Computed values

When Sc2Ge2Te5 (space group P-3m1, trigonal) is calculated with GW (G₀W₀@PBE), the calculated bandgap is 1.0 eV. When Al3P2As (space group P3m1, trigonal) is calculated with DFT (PBE), the hole effective mass mh* harmonically averaged over directions is 0.308 mₑ, the polycrystalline shear modulus in the Voigt-Reuss-Hill approximation is 45.87 GPa, the isotropic Young's modulus in the Voigt–Reuss–Hill (VRH) scheme is 114.6 GPa, the elastic constant C11 is 145.6 GPa and the elastic constant C12 is 45.99 GPa. When Hg2GeSe4 (space group I-4) (+0.5% biaxial strain in the (100) plane) is calculated with DFT (PBEsol), the strain energy Es is 0.130 meV atom⁻¹ and the average in-plane stress (tensile positive) is 0.195 GPa. When Ag2Cu3Al3 (space group C2/m, monoclinic) is calculated with r2SCAN meta-GGA, the lattice constant a is 9.384 Å, the lattice parameter b is 4.511 Å, the unit-cell parameter c is 5.683 Å, the crystal density is 7.101 g cm⁻³, the mean nearest-neighbour distance is 2.550 Å and the conventional-cell β is 108.7 °. When TiTa2Al9 (space group Fmmm, orthorhombic) (+0.5% (001) biaxial strain) is calculated with PET-OMat-S (machine-learned potential), the mean atomic volume is 16 Å³ per atom. We ran DFT-LDA on Pt3Zn3SnSb (space group Pmm2, orthorhombic) (-0.75% (100) biaxial strain) and found that its calculated bandgap is 0.0 eV. When GeSi11 (space group C2, monoclinic) ([100]–[010] shear strain: +0.75%) is calculated with DFT (PBEsol) (remark: doubtful), the electron band mass is 0.26 mₑ. When MgZnO2 (space group C2/m, monoclinic) (+3% strain applied along the [010] axis) is calculated with r2SCAN meta-GGA, the longest Zn bond length in the first coordination shell is 2.171 Å and the average transverse strain is -0.706 %. We ran SCAN on TaW7 (space group C2/m, monoclinic) (-2.25% (001) biaxial strain) and found that its mean density of states in a window of roughly ±0.2 eV centred on EF is 0.378 states/eV per atom. When Sr2Pd5Cd5 (space group P-6m2, hexagonal) (+2.4% (0001) biaxial strain) is calculated with DFT (PBEsol), the mean atomic volume is 21 Å³ per atom. We ran MACE-MPA-0 (machine-learned potential) on HfZrC2 (space group P4/mmm, tetragonal) and found that its incompressibility is 280 GPa. When TlSbS3 (space group Pnma, orthorhombic) is calculated with MACE-MPA-0 (machine-learned potential), the mean atomic volume is 25 Å³ per atom. We ran PET-OMat-S (machine-learned potential) on ScAlN2 (space group P4/mmm, tetragonal) (-2% strain applied along the [100] axis) and found that its strain energy Es is 5.649 meV atom⁻¹ and its uniaxial stress σ (positive in tension) is -8.973 GPa. We ran Tersoff (force field) on Ge5Si9 (space group R3m, rhombohedral) (-0.5% (10-10) biaxial strain) and found that its mean atomic volume is 21 Å³ per atom. We ran DFT (PBE) on Zn2TeS (space group P-4m2, tetragonal) and found that its lowest zone-center optical phonon frequency (negative if imaginary) is 66.22 cm^-1. We ran DFT (PBEsol) on Ir5Ni3Ge4 (space group Pmm2, orthorhombic) (2 GPa) and found that its longest Ni bond length in the first coordination shell is 3.096 Å and its relative change in volume ΔV/V0 is -0.811 %.